a free-standing (011) film of 3 cation layers cut from monoclinic (P21/c) ZrO2 (bare) was studied in r²SCAN on r²SCAN+rVV10 geometries (remark: not checked against measurements), where its surface energy σ (mean of both faces) equals 1.67 J/m2, its energy with respect to the bulk monoclinic (P21/c) phase equals 1319.7 meV per cation and its abs(E_vac(top face) − E_vac(bottom face)) equals 0.65 eV. Within r²SCAN+rVV10, a freestanding Hf0.5Zr0.5O2 membrane with (110) faces and 12 cation layers, derived from the tetragonal P42/nmc polymorph (pristine surface, alternating planes of hafnium and zirconium, indexed using lattice parameters 3.6, 3.6 and 5.2 Å) (remark: not checked against measurements; it may have no barrier to the lower form; only metastable) is found to have a surface energy σ (mean of both faces) of 1.99 J/m2, an energy with respect to the bulk monoclinic (P21/c) phase of 366.0 meV per cation, an energy relative to the most stable structure found for this film of 53 meV per cation and an abs(E_vac(top face) − E_vac(bottom face)) of 0.20 eV. a substrate-free HfO2 film 8 cation layers thick, cut parallel to the (110) plane of the monoclinic P21/c crystal (biaxially strained by -1.5%, no adsorbates) was studied in PBEsol on r²SCAN+rVV10 geometries (remark: not checked against measurements), where its surface energy σ (mean of both faces, relative to the equally strained crystal) equals 1.59 J/m2, its formation energy from unstrained monoclinic (P21/c) bulk equals 476.5 meV per cation, its ΔE_bulk of the parent crystal at the same strain vs. the strain-free m-phase (P21/c) equals 19.5 meV per cation and its abs(E_vac(top face) − E_vac(bottom face)) equals 0.00 eV.